{"formula": "andalusite (Al2SiO5)", "case": "positive charge carriers (holes)", "xc": "HSE06 + spin-orbit coupling", "300 K Seebeck coefficient when doped to 1e+18 carriers per cubic centimeter [uV/K]": 678, "300 K Seebeck coefficient when doped to 1e+19 carriers per cubic centimeter [uV/K]": 480, "300 K Seebeck coefficient when doped to 1e+20 carriers per cubic centimeter [uV/K]": 287, "300 K Seebeck coefficient when doped to 1e+21 carriers per cubic centimeter [uV/K]": 127}
{"formula": "BaSb2Xe5F22", "sg": "Fmmm", "case": "CB electrons", "xc": "HSE06 + spin-orbit coupling", "300 K Seebeck coefficient when doped to 1e+18 carriers per cubic centimeter [uV/K]": -524, "300 K Seebeck coefficient when doped to 1e+19 carriers per cubic centimeter [uV/K]": -328, "300 K Seebeck coefficient when doped to 1e+20 carriers per cubic centimeter [uV/K]": -149, "300 K Seebeck coefficient when doped to 1e+21 carriers per cubic centimeter [uV/K]": -24}
{"formula": "C6H6CdINO3", "sg": "P-1", "case": "electrons", "xc": "r2SCAN + spin-orbit coupling", "remark": "The electrons are so heavy that they may hop rather than move in bands, which the calculation assumes", "300 K Seebeck coefficient when doped to 1e+18 carriers per cubic centimeter [uV/K]": -692, "300 K Seebeck coefficient when doped to 1e+19 carriers per cubic centimeter [uV/K]": -494, "300 K Seebeck coefficient when doped to 1e+20 carriers per cubic centimeter [uV/K]": -295, "300 K Seebeck coefficient when doped to 1e+21 carriers per cubic centimeter [uV/K]": -92}
{"formula": "Na3AlF6", "sg": "Immm", "case": "holes", "xc": "HSE06 + spin-orbit coupling", "300 K Seebeck coefficient when doped to 1e+18 carriers per cubic centimeter [uV/K]": 816, "300 K Seebeck coefficient when doped to 1e+19 carriers per cubic centimeter [uV/K]": 618, "300 K Seebeck coefficient when doped to 1e+20 carriers per cubic centimeter [uV/K]": 420, "300 K Seebeck coefficient when doped to 1e+21 carriers per cubic centimeter [uV/K]": 224}
{"formula": "SrBiS2F", "sg": "P4/nmm", "case": "positive charge carriers (holes)", "xc": "HSE06 + spin-orbit coupling", "300 K Seebeck coefficient when doped to 1e+18 carriers per cubic centimeter [uV/K]": 532, "300 K Seebeck coefficient when doped to 1e+19 carriers per cubic centimeter [uV/K]": 333, "300 K Seebeck coefficient when doped to 1e+20 carriers per cubic centimeter [uV/K]": 127, "300 K Seebeck coefficient when doped to 1e+21 carriers per cubic centimeter [uV/K]": 19}
{"formula": "RuPS", "sg": "P21/c", "case": "CB electrons", "xc": "HSE06 + spin-orbit coupling", "300 K Seebeck coefficient when doped to 1e+18 carriers per cubic centimeter [uV/K]": -564, "300 K Seebeck coefficient when doped to 1e+19 carriers per cubic centimeter [uV/K]": -368, "300 K Seebeck coefficient when doped to 1e+20 carriers per cubic centimeter [uV/K]": -191, "300 K Seebeck coefficient when doped to 1e+21 carriers per cubic centimeter [uV/K]": -73}
{"formula": "Ag2SiS3", "sg": "P21/c", "case": "positive charge carriers (holes)", "xc": "r2SCAN + spin-orbit coupling", "300 K Seebeck coefficient when doped to 1e+18 carriers per cubic centimeter [uV/K]": 626, "300 K Seebeck coefficient when doped to 1e+19 carriers per cubic centimeter [uV/K]": 428, "300 K Seebeck coefficient when doped to 1e+20 carriers per cubic centimeter [uV/K]": 236, "300 K Seebeck coefficient when doped to 1e+21 carriers per cubic centimeter [uV/K]": 81}
{"formula": "Na2Pd(SeO4)2", "sg": "P-1", "case": "positive charge carriers (holes)", "xc": "HSE06 + spin-orbit coupling", "remark": "The holes are so heavy that they may hop rather than move in bands, which the calculation assumes", "300 K Seebeck coefficient when doped to 1e+18 carriers per cubic centimeter [uV/K]": 797, "300 K Seebeck coefficient when doped to 1e+19 carriers per cubic centimeter [uV/K]": 598, "300 K Seebeck coefficient when doped to 1e+20 carriers per cubic centimeter [uV/K]": 399, "300 K Seebeck coefficient when doped to 1e+21 carriers per cubic centimeter [uV/K]": 196}
{"formula": "K2B2S7", "sg": "C2/c", "case": "positive charge carriers (holes)", "xc": "r2SCAN + spin-orbit coupling", "300 K Seebeck coefficient when doped to 1e+18 carriers per cubic centimeter [uV/K]": 611, "300 K Seebeck coefficient when doped to 1e+19 carriers per cubic centimeter [uV/K]": 414, "300 K Seebeck coefficient when doped to 1e+20 carriers per cubic centimeter [uV/K]": 222, "300 K Seebeck coefficient when doped to 1e+21 carriers per cubic centimeter [uV/K]": 71}
{"formula": "Ho2O2(SO4)", "sg": "C2/c", "case": "CB electrons", "xc": "HSE06", "300 K Seebeck coefficient when doped to 1e+18 carriers per cubic centimeter [uV/K]": -508, "300 K Seebeck coefficient when doped to 1e+19 carriers per cubic centimeter [uV/K]": -312, "300 K Seebeck coefficient when doped to 1e+20 carriers per cubic centimeter [uV/K]": -136, "300 K Seebeck coefficient when doped to 1e+21 carriers per cubic centimeter [uV/K]": -36}
{"formula": "K3Cu3P2", "sg": "R-3m", "case": "positive charge carriers (holes)", "xc": "r2SCAN + spin-orbit coupling", "remark": "The undoped crystal's own electrons and holes change the coefficient by 10 μV/K or more up to 10¹⁸ per cm³ at 900 K, and the second set's often at heavier doping and lower temperature too. Those values hang on the gap, and on giving electrons and holes the same relaxation time. r2SCAN usually makes a gap too narrow. HSE06 gives these bands a gap of 2.08 eV", "300 K Seebeck coefficient when doped to 1e+18 carriers per cubic centimeter [uV/K]": 618, "300 K Seebeck coefficient when doped to 1e+19 carriers per cubic centimeter [uV/K]": 421, "300 K Seebeck coefficient when doped to 1e+20 carriers per cubic centimeter [uV/K]": 236, "300 K Seebeck coefficient when doped to 1e+21 carriers per cubic centimeter [uV/K]": 108}
{"formula": "MgSi2B12", "sg": "Pnma", "case": "positive charge carriers (holes)", "xc": "r2SCAN + spin-orbit coupling", "300 K Seebeck coefficient when doped to 1e+18 carriers per cubic centimeter [uV/K]": 642, "300 K Seebeck coefficient when doped to 1e+19 carriers per cubic centimeter [uV/K]": 443, "300 K Seebeck coefficient when doped to 1e+20 carriers per cubic centimeter [uV/K]": 244, "300 K Seebeck coefficient when doped to 1e+21 carriers per cubic centimeter [uV/K]": 62}
{"formula": "AuNb(PO4)2", "sg": "C2/m", "case": "electrons", "xc": "r2SCAN + spin-orbit coupling", "300 K Seebeck coefficient when doped to 1e+18 carriers per cubic centimeter [uV/K]": -576, "300 K Seebeck coefficient when doped to 1e+19 carriers per cubic centimeter [uV/K]": -378, "300 K Seebeck coefficient when doped to 1e+20 carriers per cubic centimeter [uV/K]": -185, "300 K Seebeck coefficient when doped to 1e+21 carriers per cubic centimeter [uV/K]": -84}
{"formula": "Hf2Pd2InBi", "sg": "I-42d", "case": "positive charge carriers (holes)", "xc": "r2SCAN + spin-orbit coupling", "remark": "The undoped crystal's own electrons and holes change the coefficient by 10 μV/K or more up to 10¹⁹ per cm³ at 600 K and up to 10²⁰ at 900 K, and the second set's often at heavier doping and lower temperature too. Those values, of which some even have their sign reversed, hang on the gap, and on giving electrons and holes the same relaxation time. HSE06 gives these bands a gap of 0.46 eV", "300 K Seebeck coefficient when doped to 1e+18 carriers per cubic centimeter [uV/K]": 589, "300 K Seebeck coefficient when doped to 1e+19 carriers per cubic centimeter [uV/K]": 394, "300 K Seebeck coefficient when doped to 1e+20 carriers per cubic centimeter [uV/K]": 201, "300 K Seebeck coefficient when doped to 1e+21 carriers per cubic centimeter [uV/K]": 54}
{"formula": "Zr3TiS8", "sg": "R-3m", "case": "holes", "xc": "r2SCAN + spin-orbit coupling", "remark": "The undoped crystal's own electrons and holes change the coefficient by 10 μV/K or more up to 10¹⁸ per cm³ at 600 K and up to 10¹⁹ at 900 K, and the second set's often at heavier doping and lower temperature too. Those values hang on the gap, and on giving electrons and holes the same relaxation time. r2SCAN usually makes a gap too narrow. HSE06 gives these bands a gap of 1.28 eV", "300 K Seebeck coefficient when doped to 1e+18 carriers per cubic centimeter [uV/K]": 614, "300 K Seebeck coefficient when doped to 1e+19 carriers per cubic centimeter [uV/K]": 416, "300 K Seebeck coefficient when doped to 1e+20 carriers per cubic centimeter [uV/K]": 219, "300 K Seebeck coefficient when doped to 1e+21 carriers per cubic centimeter [uV/K]": 62}
{"formula": "In2GeTe4", "sg": "I-4", "case": "CB electrons", "xc": "HSE06 + spin-orbit coupling", "300 K Seebeck coefficient when doped to 1e+18 carriers per cubic centimeter [uV/K]": -562, "300 K Seebeck coefficient when doped to 1e+19 carriers per cubic centimeter [uV/K]": -366, "300 K Seebeck coefficient when doped to 1e+20 carriers per cubic centimeter [uV/K]": -188, "300 K Seebeck coefficient when doped to 1e+21 carriers per cubic centimeter [uV/K]": -61}